DFT results

HSE06 on r2SCAN geometries run on amorphous In-Zn oxide (In:Zn = 5:1), O atom (bonded to 2 In and 2 Zn; 2.97 Å from the defect) at interstitial H (charge -1; as H on metal; nearest metals Zn at 1.7 Å, In at 2.0 Å, Zn at 2.5 Å, Zn at 3.2 Å and In at 3.3 Å) (remark: such values missed their lab check; a learned potential made the glass; usually not the lowest form at this charge) finished: quadrupole coupling C_Q of ¹⁷O = 1.16 MHz
HSE06 on r2SCAN geometries run on amorphous In-Ga-Zn-O (In:Ga:Zn = 3:2:1), O atom (bonded to 2 In and 1 Ga; to 3 In and 1 Ga without the defect; 3.02 Å from the defect) at an O vacancy holding one H (charge -1; as H on metal; the missing O was bonded to 4 In; nearest metals In at 1.9 Å, In at 2.1 Å, In at 2.4 Å, In at 2.9 Å and Ga at 3.5 Å) (remark: such values missed their lab check; a learned potential made the glass; it may ionize in a larger cell; metals trap two of the electrons, and in HSE06 such forms are almost never as stable as charge +1) finished: quadrupole coupling C_Q of ¹⁷O = 2.91 MHz
HSE06 on r2SCAN geometries run on a-InGaO (In:Ga = 1:5), O atom (bonded to 1 In and 2 Ga; 3.91 Å from the defect) at interstitial H (charge +1; as a hydroxyl; nearest metals Ga at 2.5 Å, In at 2.6 Å, Ga at 2.6 Å, Ga at 2.7 Å and In at 2.8 Å) (remark: such values missed their lab check; a learned potential made the glass) finished: quadrupole coupling C_Q of ¹⁷O = 5.70 MHz
r2SCAN run on amorphous Ga-Zn oxide (Ga:Zn = 2:1), O atom (bonded to 3 Ga at 1.86 to 1.90 Å), defect-free, quenched sample 8 (remark: such values missed their lab check; a learned potential made the glass) finished: quadrupole coupling C_Q of ¹⁷O = 5.35 MHz, field-gradient asymmetry η = 0.23
HSE06 on r2SCAN geometries run on amorphous In-Ga-Zn-O (In:Ga:Zn = 2:1:3), O atom (bonded to 2 In, 1 Ga and 1 Zn; 3.05 Å from the defect) at an O vacancy (charge +2; the missing O was bonded to 2 In and 1 Zn; nearest metals Zn at 2.4 Å, Zn at 2.6 Å, In at 2.7 Å, In at 3.0 Å and In at 3.1 Å) (remark: such values missed their lab check; a learned potential made the glass) finished: quadrupole coupling C_Q of ¹⁷O = 2.57 MHz
HSE06 on r2SCAN geometries run on amorphous In-Ga-Zn-O (In:Ga:Zn = 2:3:1), O atom (bonded to 1 In, 1 Ga and 2 Zn; 2.62 Å from the defect) at interstitial H (charge +1; as a hydroxyl; nearest metals Ga at 2.5 Å, In at 2.6 Å, Zn at 2.7 Å, In at 2.8 Å and Ga at 2.8 Å) (remark: such values missed their lab check; a learned potential made the glass) finished: quadrupole coupling C_Q of ¹⁷O = 2.09 MHz
HSE06 on r2SCAN geometries run on amorphous In-Ga-Zn-O (In:Ga:Zn = 1:3:2), O atom (bonded to 2 Ga and 2 Zn; 3.25 Å from the defect) at an O vacancy holding one H (charge -1; as H on metal; the missing O was bonded to 2 Ga and 2 Zn; nearest metals Ga at 1.8 Å, Zn at 2.2 Å, Ga at 2.4 Å, Zn at 3.3 Å and Ga at 3.6 Å) (remark: such values missed their lab check; a learned potential made the glass; metals trap two of the electrons, and in HSE06 such forms are almost never as stable as charge +1) finished: quadrupole coupling C_Q of ¹⁷O = 2.04 MHz
r2SCAN run on amorphous In-Ga oxide (In:Ga = 1:2), O atom (bonded to 2 In and 2 Ga; 3.29 Å from the defect) at an O vacancy holding one H (charge -1; as H on metal; the missing O was bonded to 2 In and 1 Ga; nearest metals In at 1.6 Å, Ga at 1.8 Å, In at 2.5 Å, Ga at 3.1 Å and Ga at 3.3 Å) (remark: such values missed their lab check; a learned potential made the glass; metals trap two of the electrons, and in HSE06 such forms are almost never as stable as charge +1) finished: quadrupole coupling C_Q of ¹⁷O = 1.48 MHz, field-gradient asymmetry η = 0.64
LAK on r2SCAN geometries run on a-InZnO (In:Zn = 2:1), O atom (neighbours In at 2.08 Å (which has 5 O), In at 2.09 Å (5 O), In at 2.13 Å (5 O); 2.63 Å from the defect) at an O vacancy holding one H (charge +1; as H on metal; the missing O was bonded to 3 In and 1 Zn; nearest metals In at 2.1 Å, In at 2.2 Å, In at 2.5 Å, Zn at 2.7 Å and In at 3.6 Å) (remark: such values missed their lab check; a learned potential made the glass; includes a lasting rearrangement of the glass) finished: quadrupole coupling C_Q of ¹⁷O = 4.22 MHz, field-gradient asymmetry η = 0.36
r2SCAN run on amorphous In-Ga-Zn-O (In:Ga:Zn = 1:2:1), O atom (bonded to 2 Ga and 1 Zn at 1.78 to 1.94 Å), defect-free, quenched sample 5 (remark: such values missed their lab check; a learned potential made the glass) finished: quadrupole coupling C_Q of ¹⁷O = 4.63 MHz, field-gradient asymmetry η = 0.57
r2SCAN run on amorphous In-Ga-Zn-O (In:Ga:Zn = 5:1:6), O atom (bonded to 3 In; to 3 In and 1 Zn without the defect; 2.77 Å from the defect) at an O vacancy holding one H (charge +1; as H on metal; the missing O was bonded to 3 In and 1 Zn; nearest metals Zn at 2.0 Å, In at 2.3 Å, In at 2.4 Å, In at 2.8 Å and In at 2.8 Å) (remark: such values missed their lab check; a learned potential made the glass) finished: quadrupole coupling C_Q of ¹⁷O = 4.49 MHz, field-gradient asymmetry η = 0.24
HSE06 on r2SCAN geometries run on a-GaZnO (Ga:Zn = 1:1), O atom (bonded to 1 Ga and 3 Zn at 1.89 to 2.02 Å), defect-free, quenched sample 8 (remark: such values missed their lab check; a learned potential made the glass) finished: quadrupole coupling C_Q of ¹⁷O = -2.69 MHz
LAK on r2SCAN geometries run on a-GaZnO (Ga:Zn = 1:2), O atom (bonded to 2 Ga and 2 Zn; 3.69 Å from the defect) at an O vacancy holding one H (charge -1; as H on metal; the missing O was bonded to 1 Ga and 2 Zn; nearest metals Zn at 1.4 Å, Ga at 1.6 Å, Zn at 2.3 Å, Zn at 3.2 Å and Zn at 3.3 Å) (remark: such values missed their lab check; a learned potential made the glass; metals trap two of the electrons, and in HSE06 such forms are almost never as stable as charge +1) finished: quadrupole coupling C_Q of ¹⁷O = 2.12 MHz
LAK on r2SCAN geometries run on a-InZnO (In:Zn = 1:2), O atom (bonded to 2 In and 2 Zn; to 2 In and 3 Zn without the defect; 3.44 Å from the defect) at an O vacancy holding two H (charge +2; as one H on metal and a hydroxyl; the missing O was bonded to 2 In and 2 Zn; nearest metals In at 2.1 Å, Zn at 2.1 Å, Zn at 2.4 Å, In at 2.8 Å and Zn at 3.0 Å) (remark: such values missed their lab check; a learned potential made the glass) finished: quadrupole coupling C_Q of ¹⁷O = 1.42 MHz
r2SCAN run on amorphous In-Ga-Zn-O (In:Ga:Zn = 1:3:6), O atom (bonded to 4 Zn; 3.49 Å from the defect) at an O vacancy holding one H (charge -1; as H on metal; the missing O was bonded to 1 Ga and 3 Zn; nearest metals Zn at 1.5 Å, Ga at 1.7 Å, Zn at 2.0 Å, Zn at 2.3 Å and Ga at 3.4 Å) (remark: such values missed their lab check; a learned potential made the glass; metals trap two of the electrons, and in HSE06 such forms are almost never as stable as charge +1) finished: quadrupole coupling C_Q of ¹⁷O = 1.93 MHz, field-gradient asymmetry η = 0.16
LAK on r2SCAN geometries run on amorphous In-Ga-Zn-O (In:Ga:Zn = 1:4:1), O atom (bonded to 3 Ga; 3.16 Å from the defect) at an O vacancy holding two H (charge +2; as one H on metal and a hydroxyl; the missing O was bonded to 1 In, 1 Ga and 1 Zn; nearest metals Ga at 2.0 Å, In at 2.2 Å, Zn at 2.2 Å, Ga at 3.2 Å and Ga at 3.8 Å) (remark: such values missed their lab check; a learned potential made the glass) finished: quadrupole coupling C_Q of ¹⁷O = 5.75 MHz
LAK on r2SCAN geometries run on reduced-density amorphous InGaZnO4 (ρ = 5.53 g cm⁻³), O atom (bonded to 1 In, 1 Ga and 1 Zn; 2.83 Å from the defect) (the higher in coupling of 2 such) at an O vacancy holding two H (charge 0; as two H on metals; the missing O was bonded to 3 In and 1 Ga; nearest metals Ga at 1.9 Å, In at 2.3 Å, In at 2.4 Å, In at 2.8 Å and Zn at 3.3 Å) (remark: such values missed their lab check; a learned potential made the glass; includes a lasting rearrangement of the glass; the sign means little, as η is near 1) finished: quadrupole coupling C_Q of ¹⁷O = 3.78 MHz
HSE06 on r2SCAN geometries run on amorphous In-Ga oxide (In:Ga = 2:1), O atom (bonded to 1 In and 2 Ga; 4.00 Å from the defect) at interstitial H (charge -1; as a hydroxyl; nearest metals Ga at 2.4 Å, In at 2.5 Å, In at 2.7 Å, In at 2.9 Å and In at 3.0 Å) (remark: such values missed their lab check; a learned potential made the glass; the structure isn't a minimum in HSE06; it may ionize in a larger cell; metals trap two of the electrons, and in HSE06 such forms are almost never as stable as charge +1) finished: quadrupole coupling C_Q of ¹⁷O = 3.97 MHz
r2SCAN run on amorphous In-Ga oxide (In:Ga = 3:1), O atom (bonded to 3 In at 2.09 to 2.15 Å), defect-free, quenched sample 5 (remark: such values missed their lab check; a learned potential made the glass) finished: quadrupole coupling C_Q of ¹⁷O = 4.85 MHz, field-gradient asymmetry η = 0.36
HSE06 on r2SCAN geometries run on amorphous In-Ga-Zn-O (In:Ga:Zn = 10:1:1), O atom (bonded to 4 In at 2.11 to 2.48 Å), defect-free, quenched sample 7 (remark: such values missed their lab check; a learned potential made the glass) finished: quadrupole coupling C_Q of ¹⁷O = 2.16 MHz
HSE06 on r2SCAN geometries run on Ga2O3 (amorphous), O atom (bonded to 3 Ga; 3.64 Å from the defect) at an O vacancy holding one H (charge +1; as H on metal; the missing O was bonded to 3 Ga; nearest metals Ga at 1.9 Å, Ga at 2.2 Å, Ga at 2.6 Å, Ga at 2.7 Å and Ga at 2.9 Å) (remark: such values missed their lab check; a learned potential made the glass) finished: quadrupole coupling C_Q of ¹⁷O = 5.00 MHz
HSE06 on r2SCAN geometries run on amorphous In-Ga-Zn-O (In:Ga:Zn = 2:1:2), O atom (bonded to 2 In and 2 Zn at 2.05 to 2.16 Å), defect-free, quenched sample 7 (remark: such values missed their lab check; a learned potential made the glass; the sign means little, as η is near 1) finished: quadrupole coupling C_Q of ¹⁷O = -2.46 MHz
LAK on r2SCAN geometries run on amorphous In-Ga-Zn-O (In:Ga:Zn = 1:1:4), O atom (bonded to 1 In and 3 Zn; 2.22 Å from the defect) at an O vacancy (charge +2; the missing O was bonded to 1 In, 1 Ga and 2 Zn; nearest metals Zn at 2.1 Å, Zn at 2.3 Å, Ga at 2.3 Å, In at 2.6 Å and Ga at 2.9 Å) (remark: such values missed their lab check; a learned potential made the glass) finished: quadrupole coupling C_Q of ¹⁷O = -2.35 MHz